| Formula | Symmetry | System | Functional | Result |
|---|---|---|---|---|
| CoAg | R-3m | at 6 GPa | DFT-PBEsol | density of states at the Fermi level 1.093 states/eV per atom; mean Fermi velocity 3.423 10⁵ m/s; spin polarisation near the Fermi level -74.51 %; largest spin moment on one atom 1.809 μB |
| CsAg4Se3 | P4/mmm | - | DFT-r2SCAN | density of states at the Fermi level 0.381 states/eV per atom |
| VWO5 | I4mm | - | DFT-PBE | density of states at the Fermi level 0.335 states/eV per atom; spin polarisation near the Fermi level 9.60 %; largest spin moment on one atom 0.211 μB |
| vanadium nitride (VN) | P4/nmm | at 2 GPa | vdW-DF-cx | density of states at the Fermi level 0.753 states/eV per atom; mean Fermi velocity 4.595 10⁵ m/s |
| Mg7La | P4/mmm | +2% biaxial strain in the (001) plane, other dimensions held | PBE+D4 | density of states at the Fermi level 0.497 states/eV per atom; mean in-plane stress, positive in tension 1.455 GPa |
| VNiCu | Imm2 | +3% uniaxial strain along [001], other dimensions held | DFT-PBEsol | density of states at the Fermi level 0.724 states/eV per atom; mean Fermi velocity 3.326 10⁵ m/s; energy relative to the unstrained cell 10.66 meV/atom; uniaxial stress, positive in tension 9.680 GPa |
| Zn2AsI | P-6m2 | at 0.5 GPa | DFT-PBEsol | density of states at the Fermi level 0.202 states/eV per atom; mean Fermi velocity 5.968 10⁵ m/s |
| Cu5NiSn2 | Pmm2 | - | DFT-r2SCAN | density of states at the Fermi level 0.334 states/eV per atom |